Calculated properties

Task: estimate the r2SCAN+rVV10 result for Cr2Si (I4/mmm).
Answer: largest atomic moment 1.31 μB, magnetisation 0.00 T, size of the spin polarisation at Fermi level 0.00 % and lead of parallel spins over the best other order -17.7 meV per magnetic atom

Q: What does r2SCAN+U give for SrMnGeO5 (P212121) (remark: the magnetic order is undecided)?
A: The largest atomic moment is 2.62 μB, the magnetisation is 0.38 T and the lead of parallel spins over the best other order is 0.0 meV per magnetic atom.

Q: What does r²SCAN give for Ru3O4 (Pmn21)?
A: The largest atomic moment is 0.81 μB, the magnetisation is 0.00 T and the size of the spin polarisation at Fermi level is 0.00 %.

Task: estimate the r²SCAN result for Eu3Hf3Sb4 (P-31m) (remark: the magnetic order is undecided).
Answer: largest atomic moment 6.89 μB, magnetisation 0.84 T, size of the spin polarisation at Fermi level 39 % and lead of parallel spins over the best other order 1 meV per magnetic atom

Q: What does r2SCAN+U give for BaFeInO4 (P21)?
A: The largest atomic moment is 3.86 μB, the magnetisation is 0.00 T and the lead of parallel spins over the best other order is -216 meV per magnetic atom.

Task: estimate the r2SCAN+U result for NiZr2O5 (P21/c).
Answer: largest atomic moment 1.65 μB, magnetisation 0.00 T and lead of parallel spins over the best other order -60 meV per magnetic atom

Q: What does r2SCAN+U+rVV10 give for AuVCl6 (R-3)?
A: The largest atomic moment is 1.71 μB, the magnetisation is 0.00 T and the lead of parallel spins over the best other order is -9 meV per magnetic atom.

Task: estimate the r²SCAN result for Na2Mn2S3 (C2/c).
Answer: largest atomic moment 4.07 μB, magnetisation 0.00 T and lead of parallel spins over the best other order -211 meV per magnetic atom

Q: What does r2SCAN+U give for Ca2MnOsO6 (P21/c)?
A: The largest atomic moment is 3.36 μB, the magnetisation is 0.00 T and the lead of parallel spins over the best other order is -95 meV per magnetic atom.

Task: estimate the r²SCAN result for NaMoSi2O6 (C2/c).
Answer: largest atomic moment 1.47 μB and magnetisation 0.00 T

Q: What does r²SCAN give for Fe3Al5 (P4/mmm)?
A: The largest atomic moment is 1.20 μB, the magnetisation is 0.00 T, the size of the spin polarisation at Fermi level is 0.00 % and the lead of parallel spins over the best other order is -27 meV per magnetic atom.

Q: What does r²SCAN give for TiTa2AgZnSn2Ge (Pmm2)?
A: The largest atomic moment is 0.67 μB, the magnetisation is 0.00 T, the size of the spin polarisation at Fermi level is 0.00 % and the lead of parallel spins over the best other order is -20 meV per magnetic atom.